Computed values

Li3Ni5O10 in P1 by r²SCAN+U+rVV10 → V/N 9 A^3/atom
ordered Hg0.75Zn0.25Se in I-42m by DFT-r2SCAN → calculated density 7.39 g/cm^3, E_compound − E_competing phases 12 meV/atom, cohesion energy 2.01 eV atom⁻¹, DOS at the Fermi level 0.00 per eV per atom
Mg2Hg2CdSe5 (001) surface in I-4m2 by r²SCAN+rVV10 (remark: may be polar) → surface energy σ 1.3 J m⁻²
Gd2Al3 (0001) surface in R-3m by DFT-r2SCAN → ΔE_ads of undissociated H2O at the r²SCAN level -0.85 eV
Bi2Au4O5 (110) surface in Pnna by DFT-r2SCAN → surface energy σ 0.6 J m⁻²
Sm3TaO7 in C2221 by DFT-HSE06 (remark: 4f levels left out) → theoretical energy band gap 5.1 eV
K2Ga4O7 in P-31m by DFT-HSE06 → theoretical E_g^dir 4.96 eV, theoretical energy gap including spin-orbit interaction 4.92 eV
HfTi5C5 in C2/m, In at infinite dilution by DFT-r2SCAN → In solution enthalpy 2.64 eV, heat of solution of indium at its solubility limit 3.34 eV, relaxation volume of the In solute 4.9 Å3
MgMo2O4 in Fd-3m, start: r²SCAN by spin-polarised G₀W₀@r²SCAN (with PBEsol+U's spin-orbit coupling added) → QP gap E_g (G0W0/r2SCAN, with spin-orbit interaction) 2.29 eV, exchange splitting of the conduction band edge from G0W0 on top of r2SCAN including spin-orbit coupling 0.00 eV, position of the lowest empty d state relative to the CBM from r²SCAN-based G₀W₀ with spin-orbit coupling 0.00 eV
perovskite YMnO3, element: O, face: (1 2 1) by DFT-r2SCAN → E_f(V_O) at the surface 3.02 eV
La3Re2O9 in P-1 by DFT-r2SCAN → shear modulus μ 62 GPa, E 162 GPa
InSb3Se6 in P21/m by the study of doping limits (r²SCAN+rVV10, against HSE06's band edges) → n-type doping limit (E_CBM − E_F) 0.24 eV, p-type Fermi-level pinning energy above the valence-band maximum -0.55 eV, larger of the doping-limit offsets E_C − E_lim(n) and E_lim(p) − E_V 0.24 eV
Lu2Fe2Ge2C in C2/m by DFT-r2SCAN → incompressibility 116 GPa
Co7Ga3 in C2/m by DFT-r2SCAN → formation energy from the elements -0.1 eV atom⁻¹
Ho2TeS2 in Immm by DFT-r2SCAN → V/N 30 A^3/atom
GdMnAl4 (101) surface in Pmma by DFT-r2SCAN → surface energy σ 1.5 J m⁻²
HgIn2O4 in Fd-3m by DFT-HSE06 → theoretical E_g^dir 1.68 eV, theoretical energy gap including spin-orbit interaction 1.57 eV
Ca2PI (10-14) surface in R-3m by DFT-r2SCAN → surface energy σ 0.4 J m⁻²
Hf2TiN (131) surface in C2221 by DFT-r2SCAN → surface energy σ 2.2 J m⁻²
Na2ZnSiS4 (112) surface in I-4 by DFT-r2SCAN → surface energy σ 0.5 J m⁻²
AgMg2GaTe4 in I-42m by G₀W₀@r²SCAN, before the exciton → theoretical E_g (G0W0, no excitonic correction) 2.57 eV
ScHf5N4 in C2/m, oxygen interstitial defect by DFT-r2SCAN (remark: with one N atom pushed out of its site) → excess volume of the cell with one added O atom over the pristine cell -1.7 Å3
RbPt2Te3 (0001) surface in R-3m by r²SCAN+rVV10 → valence band maximum below the vacuum level 3.5 eV
In2MoO6 in P42/mnm by r²SCANh → theoretical energy band gap 2.2 eV
ScNbSi in Pnma by DFT-r2SCAN → V/N 18 A^3/atom
Mg6AgTl in P-6m2 by DFT-r2SCAN → V/N 21 A^3/atom
BiO(NO3) in Pcca by r²SCAN+D4 → formation energy from the elements -0.8 eV atom⁻¹
Ca7HgHf12O32 in Cm by G₀W₀@r²SCAN, before the exciton → theoretical E_g (G0W0, no excitonic correction) 5.28 eV
Bi3SbTe6 (001) surface in P21/m by r²SCAN+D4 → surface energy σ 0.2 J m⁻²
Ni2Mn3O8 in R-3m by r²SCAN+U → calculated density 4.88 g/cm^3, E_compound − E_competing phases 51 meV/atom
BaNb5O8 in P4/m by DFT-r2SCAN → calculated density 6.71 g/cm^3, E_compound − E_competing phases -3 meV/atom, cohesion energy 6.79 eV atom⁻¹, DOS at the Fermi level 0.13 per eV per atom
CaGa2Al2 in I4/mmm by DFT-r2SCAN → magnetization M 0.0 Bohr magnetons per atom